- hexagonal Ca5Bi3O12 [P-62m], neutral Bi vacancy, vs. pure elements, 40 atoms/cell: PBEsol (remark: doubtful: the cell isn't fully relaxed) formation energy 6.77 eV